Simulation summary

formula & case & theory & remark & intensity-weighted mean harmonic frequency [cm⁻¹] \\
\hline
($\bar{1}$11) facet of monoclinic HfO$_{2}$ hydroxylated to 2.3 terminal and 2.3 bridging OH sites per nm² & band of the O-H stretch of hydrogen-bonded OH bonded to two Hf (2 modes per cell) at the reacting site before the step O-H* + Si(nPr)Cl3 → O-Si(nPr)Cl2* + HCl, 1.3 nm² per periodic cell & rev-vdW-DF2 & such values missed their lab check in r2SCAN+rVV10 & 2947 \\
Si(100)-(2×1):H,NH$_{2}$ (one of each per dimer, NH$_{2}$ at the same end of every dimer in a row) & band of the wag of CH2 bonded to C and N (mixed with the umbrella of CH3 bonded to C; 3 modes per cell) at the reacting site after the step N-H* + Hf(NEtMe)4 → N-Hf(NEtMe)3* + HNEtMe, 1.2 nm² per periodic cell & PBEsol & the product may have lower forms & 1319 \\